According to RPBE on r²SCAN geometries, Ti migration by the vacancy mechanism in MoN (Pnma) (on Mo's site, paired with a vacancy of Mo, axes b < c < a) (remark: not checked against measurements; the perfect host can distort, which makes this less sure; activation energies built on it missed their lab check) has a migration barrier within the (100) plane of 2.74 eV, an upper bound on the 3D migration barrier of 3.04 eV and an energy of the highest solute–vacancy exchange transition state above the lowest-energy solute–vacancy pair of 2.40 eV.
According to PBEsol, vacancy-mediated F diffusion on the O sublattice in β-Ga2O3 (path: the lowest for long-range travel along one line, charge +3) (remark: the pair may not be bound; not checked against measurements) has an activation barrier for hopping of 1.24 eV.
At the RPBE on r²SCAN geometries level, Cu migration by the interstitial mechanism in Nb (Im-3m) (remark: not checked against measurements; activation energies built on it missed their lab check) shows a migration energy for three-dimensional diffusion of 0.04 eV.
According to RPBE on r²SCAN geometries, Ni diffusion via vacancies in Ta4N3 (I4/mmm) (ordered alloy, substitutional on the Ta site, paired with a Ta vacancy) (remark: not checked against measurements; activation energies built on it missed their lab check) has a migration barrier within the (001) plane of 4.08 eV, an upper bound on the 3D migration barrier of 4.15 eV and an energy of the highest solute–vacancy exchange transition state above the lowest-energy solute–vacancy pair of 1.10 eV.
According to RPBE on r²SCAN geometries, Rh migration by the vacancy mechanism in NiAl (Pm-3m) (on Ni's site, paired with a vacancy of Ni) (remark: not checked against measurements; activation energies built on it missed their lab check) has a migration energy for three-dimensional diffusion of 2.81 eV and an energy of the highest solute–vacancy exchange transition state above the lowest-energy solute–vacancy pair of 2.81 eV.
At the RPBE level, the Ni adatom on Ni/Si-terminated fluorite NiSi2(110) (unreconstructed surface) (remark: the same calculation in r2SCAN missed its lab check on pure metals' adatoms; this ideal face wouldn't be stable in equilibrium) shows a hopping barrier along [-110] of 1.05 eV.
According to r2SCAN, Zn migration by the interstitial mechanism in monoclinic ZrO2 (P21/c) (path: the lowest for long-range travel within one plane, charge +2) (remark: not checked against measurements) has an activation barrier for hopping of 2.11 eV.
At the RPBE level, a Vac_Al center in Zr3Al (Pm-3m) (remark: the same calculation in r2SCAN missed its lab check on diffusion in compounds) shows an activation barrier for hopping of 2.04 eV and a sum of defect formation energy and migration barrier, stoichiometric crystal at 300 °C of 4.19 eV.
According to PBEsol, diffusion of the Sc vacancy along the coincidence interface of Al3Sc(111) with O-terminated α-quartz SiO2(0001) (surface cell ratio 3:4, misorientation 30°, ε1 = 1.7% and ε2 = 1.7% in SiO2) (remark: the same calculation in r2SCAN missed its lab check; an idealized interface; a lower structure may exist) has a migration barrier Em, [10-1] direction of 2.42 eV, a migration barrier Em, [-12-1] direction of 2.42 eV, an excess migration barrier over bulk for the easiest direction of -1.10 eV and a migration barrier in the easiest direction minus the bulk's, plus the segregation energy of -2.27 eV.
According to r2SCAN, Pt_i diffusion in α-Ge (path: the lowest for long-range travel, charge 0) has an activation barrier for hopping of 0.50 eV.
At the PBEsol level, the Ti adatom on Al-terminated D022 Al3Ti(101) (ideal cut, lowest-energy termination) (remark: the same calculation in r2SCAN missed its lab check on pure metals' adatoms; its lowest form is Ti on Al's site plus Al adatom; a lower path may exist; may include the magnetism of the slab's underside; uses lower magnetic states in which it wasn't relaxed) shows a migration barrier perpendicular to [010] of 1.63 eV, an Ea of diffusion ⊥ [010], formation energy included, stoichiometric crystal at 300 °C of 3.13 eV and an E‡ for migration at right angles to [010], relative to the unreconstructed defect configuration of 1.13 eV.
According to HSE06 on r²SCAN geometries, Co diffusion via vacancies in MoP (P-6m2) (substitutional on the Mo site, paired with V_Mo) (remark: not checked against measurements; a hybrid on so coarse a k-mesh is unreliable in a metal; activation energies built on it missed their lab check) has a migration barrier within the (001) plane of 3.77 eV.
According to RPBE, a Nb_i center in NbSi2 (P6222) (remark: the same calculation in r2SCAN missed its lab check on diffusion in compounds) has a migration barrier along c of 0.90 eV and a c-axis diffusion activation energy Q, E_f + Em, stoichiometric composition at 300 °C of 6.57 eV.
At the r2SCAN level, Al_Cu–V_Cu defect complex in Cu2Al3 (P-3m1) (remark: this method missed its lab check on diffusion in compounds; a lower path may exist) shows an activation energy for migration within the ab plane of 1.02 eV, an Ea for diffusion in the a–b plane, formation energy included, stoichiometric material at 300 °C of 2.61 eV, a migration barrier along c of 1.78 eV and a c-axis diffusion activation energy Q, E_f + Em, stoichiometric composition at 300 °C of 3.37 eV.
According to PBEsol, Cr migration by the vacancy mechanism in fcc Ir (Fm-3m) (path: the lowest for long-range travel, on Ir's site, paired with a vacancy of Ir) has an activation barrier for hopping of 2.52 eV.
At the r2SCAN level, a Vac_Mo center in Al8Mo3 (C2/m) (lattice parameter β = 101 deg) (remark: this method missed its lab check on diffusion in compounds; a lower path may exist; uses lower magnetic states in which it wasn't relaxed; the path runs obliquely to this direction) shows a migration barrier along the a axis of 4.55 eV and a Qa (E_f + Em), stoichiometric crystal at 300 °C of 6.42 eV.